HISS predicts that Cl_O in amorphous In-Ga-Zn-O (In:Ga:Zn = 5:1:6) (EF at CBM, vs. ½Cl2 and ½O2, original O-site coordination: 1 Ga (1.82 Å) + 2 In (2.13, 2.19 Å)) (remark: a learned potential made the glass; not checked against measurements; one site in one model) has an E_f (q = +1) of 1.81 eV and an E_f (q = -1) of 4.28 eV.
rev-vdW-DF2 predicts that (CH3)3CNH adsorbed on Si-terminated tetragonal WSi2(112) (remark: this method missed its lab check) has a formation energy w.r.t. CH4(g) + NH3(g) + H2(g) of 1.33 eV.
DD-PBE0 gives one F atom replacing one O atom in amorphous In-Ga oxide (In:Ga atomic ratio 1:1) (O site originally coordinated by two Ga (1.84, 1.84 Å) and one In (2.18 Å), Fermi level at the CBM, referenced to ½F2 and ½O2) (remark: a learned potential made the glass; not checked against measurements; one site in one model) an E_f (q = +1) of 0.09 eV and an E_f (q = -1) of 0.61 eV.
HSE06 (relaxed in HSE06) gives molecular N2 trapped interstitially in an amorphous In/Ga/Zn oxide, In:Ga:Zn = 1:1:2 (next to a cavity, relaxed structure at charge 0: N2 molecule bound to Zn through one N at 2.31 Å, other N not metal-bound, EF at CBM, vs. N2(g)) (remark: a learned potential made the glass; not checked against measurements; without dispersion; one site in one model) an E_f (q = 0) of 0.87 eV.